* monoclinic HfO2 (P21/c), Ba on Hf's site next to a vacancy of O, charge +1, spin 1/2, on the O site with 3 Hf at a mean 2.08 Å, about C1 symmetry, nucleus: Hf with 7 O at 2.01 to 2.27 Å, 4.07 Å from the atom with the most spin: HSE06 (remark: this charge is never the stable one; the isotropic part lacks core polarization) ¹⁷⁷Hf Fermi contact hyperfine interaction 4.09 MHz, ¹⁷⁷Hf anisotropic hyperfine parameter b (A∥ = a + 2b) 1.11 MHz